| crystal | space group | case | functional | remark | result |
|---|---|---|---|---|---|
| Ta(NtBu)(NEt2)3 adsorbed on hydroxylated bixbyite In2O3(111), with 3.4 bridging OH per nm² | - | adsorbed without dissociation, 0.56/nm² | r²SCAN+rVV10 | - | net QTAIM charge of the adsorbate 0.02 e; ΔE_vac on adsorption -0.24 eV |
| near-interface V_Ga at Al2SiO5/GaN(0001) | - | 4.1 Å into the GaN from interface 2, the N face, (000-1), of GaN against Al2SiO5, at a site bonded to 4 N, Fermi level at the VBM of GaN, against α-Ga | r2SCAN | one site in one model; a nearby site is lower; a lower state of another sort isn't counted; not checked against measurements | formation energy, charge state -3 11.71 eV |
| cubic zirconium mononitride | #225 | randomly placed Mo atoms on Zr sites, Zr-site fraction 24%, overall site fraction 12.0/100, no phonons, direction-averaged | PBEsol + Kubo-Greenwood | - | ρ0 201 μΩ cm; concentration-normalised residual resistivity of the defects 17 μΩ cm per % of sites |
| reaction IrCp(CO)2* → Ir(cyclo[CCHCHCHCH])(CO)2* + H* on Ir(211) precovered with 7.7 CO per nm² | - | cell cross-section 1.82 nm^2 | rev-vdW-DF2 | this method missed its lab check on clean surfaces' barriers | transition-state energy relative to the gas-phase reactant -2.02 eV; ΔETS relative to the clean surface (gas-phase reference for both) 2.15 eV |
| the reaction CH3NCH2* → CH3NCH* + H* on Ni(111) | - | - | harmonic transition-state theory on r²SCAN+rVV10//rev-vdW-DF2 | the same calculation in rev-vdW-DF2 missed its lab check on barriers | base-10 logarithm of the forward reaction rate constant in s⁻¹ at 200 °C 12.5; base-10 logarithm of the forward reaction rate constant in s⁻¹ at 300 °C 12.6; base-10 logarithm of the forward reaction rate constant in s⁻¹ at 400 °C 12.7; lg(k_rev/s⁻¹) at 300 °C, site-normalised, unit coverages 7.6; log10 of the reactive sticking probability at 300 °C 0.0 |
| InGaZnO4:P (R3m, 11.1% substitution on the Zn site, [P] = 1.4×10²¹ cm⁻³) | - | crystalline, Ga and Zn in distinct layers, ordered neutral dopants, lattice constants fixed at pristine r2SCAN values, dopant site symmetry m, SOC neglected | r2SCAN | not checked against measurements; the host is distorted throughout the cell; another form is close in energy, and other methods may prefer it; one dopant per cell can't show mixed charge states | n/ND 1 |
| clean Ta(110) single-crystal surface | - | ordered monolayer of the carboxylic acid C8H8O2 (R-COOH → RCOO* + ½ H2, R = benzyl), molecules packed at 3.72 per nm², 2 to a cell | rev-vdW-DF2 | this kind of calculation missed its lab check; a carboxylate has bent over, and binds through its carbon too | ML thickness (top atom of uncoated substrate to top atom of film, leaving out H) 6.5 Å |
| β-gallium(III) oxide | #12 | Hg_Ga defect, charge +1, spin 1, on the Ga site with 6 O at a mean 2.00 Å, about Cs symmetry, nucleus: O with 3 Ga at 1.89 to 2.08 Å and 1 Hg at 2.20 Å, 2.2 Å from the atom with the most spin, mean of 2 alike | r²SCAN on HSE06 geometries | in a test radical the isotropic part was over 25% off the all-electron value | isotropic hyperfine interaction with the oxygen-17 nucleus -25.4 MHz; anisotropic part b of the ¹⁷O hyperfine interaction (A∥ = a_iso + 2b) -16.8 MHz |